Computed values

ferroelectric orthorhombic HfO2(210) deposited on olivine-type Ca2GeO4(010) was studied in r2SCAN+rVV10, where its ideal work of separation equals 2.24 J/m², its shortest interatomic distance across the interface equals 2.02 Å and its interface dipole (ID) equals 0.99 eV. Within r2SCAN+rVV10, B2 YAg(100) deposited on rhombohedral ScBO3(10-14) (remark: this method failed a lab check: work of separation) is found to have an ideal work of separation of 1.58 J/m². Within r2SCAN+rVV10, rhombohedral NdAlO3(11-20) deposited on orthorhombic Y3TaO7(100) is found to have an ideal work of separation of 1.80 J/m², a shortest interatomic distance across the interface of 1.84 Å and an interface dipole (ID) of 2.33 eV. orthorhombic Sr2PdO3(001) deposited on cubic BP(110) was studied in r2SCAN+rVV10, where its ideal work of separation equals 0.51 J/m², its shortest interatomic distance across the interface equals 3.12 Å and its interface dipole (ID) equals -1.82 eV. orthorhombic PdSe2(001) deposited on monoclinic Al2O3(100) was studied in r2SCAN+rVV10, where its ideal work of separation equals 0.44 J/m², its shortest interatomic distance across the interface equals 2.90 Å and its interface dipole (ID) equals -0.19 eV. CoAl(110) on a NaF(110) substrate was studied in r2SCAN+rVV10 (remark: this method failed a lab check: a work of adhesion's change between two substrates), where its ideal work of separation equals 0.61 J/m², its adhesion energy W_ad (capped at twice the metal's surface energy) equals 0.61 J/m² and its contact angle (CA) equals 140 °. orthorhombic NiSi(001) deposited on monoclinic MoO2(10-1) was studied in r2SCAN+rVV10, where its ideal work of separation equals 2.37 J/m², its shortest interatomic distance across the interface equals 1.66 Å and its ΔΦ (NiSi relative to MoO2) equals -0.21 eV. tetragonal CoPt(001) deposited on hexagonal CrSb(10-10) was studied in r2SCAN+rVV10, where its ideal work of separation equals 2.83 J/m², its shortest interatomic distance across the interface equals 2.58 Å and its ΔΦ (CoPt relative to CrSb) equals 0.28 eV. TiN(001) on LiNbO3(11−20) (lithium niobate structure) was studied in r2SCAN+rVV10 (remark: this method failed a lab check: a work of adhesion's change between two substrates), where its ideal work of separation equals 1.67 J/m², its adhesion energy W_ad (capped at twice the metal's surface energy) equals 1.67 J/m² and its contact angle (CA) equals 94 °. Within r2SCAN+rVV10, Fm-3m Pt(100) on C2/m MgMoO4(110) (remark: this method failed a lab check: work of separation) is found to have an ideal work of separation of 0.77 J/m². Within r2SCAN+rVV10, F-43m InP(110) on I-42d CuAlTe2(110) is found to have a work of separation W_sep of 1.37 J/m², a shortest interatomic distance across the interface of 2.22 Å and an interfacial dipole step Δ_dip of -0.08 eV. Within r2SCAN+rVV10, Fm-3m NaH(100) on F-43m InAs(110) is found to have an ideal work of separation of 0.44 J/m², a shortest interatomic distance across the interface of 1.84 Å and an interface dipole (ID) of -1.96 eV.